Simulation summary

InB5N3P3 (Cm); r2SCAN; average nearest-neighbor distance at the 5-coordinate In site: 2.765 angstrom
Ni₃AgIn₂Bi (Cm); r2SCAN; average nearest-neighbor distance at the 5-coordinate In site: 2.684 angstrom
Ni₃In₂Te₂ (C2/m); r2SCAN; average nearest-neighbor distance at the 5-coordinate In site: 2.673 angstrom
Ba₂In₂O₅ (C2/m); r2SCAN; average nearest-neighbor distance at the 5-coordinate In site: 2.148 angstrom